First-principles data

Formula, Case, Functional, Kinetic energy of the departing fragment along the normal (at 10.3 fs) [eV], Kinetic energy of the departing fragment along the normal (at 20.8 fs) [eV], Kinetic energy of the departing fragment along the normal (at 32.8 fs) [eV], Kinetic energy of the departing fragment along the normal (at 46.3 fs) [eV], Kinetic energy of the departing fragment along the normal (at 64.3 fs) [eV], Kinetic energy of the departing fragment along the normal (at 86.8 fs) [eV]
"monoclinic HfO2(-111), OH-terminated with 2.3 terminal and 2.3 bridging groups per nm², where F substitutes for OH at 3.1 per nm²", "recoil ejection of Hf from the surface, kick along the outward normal to the Hf atom, which has 6 Hf-O and 1 Hf-F bonds to the surface and lies 2.01 Å below the highest atom, 1.31 nm² cell at 0 K, one trajectory after a recoil of 24.01 eV, the departing fragment being the kicked atoms with any ligands that hung on them, less any that have broken away", r²SCAN molecular dynamics, 22.09, 18.36, 14.27, 10.23, 6.11, 2.74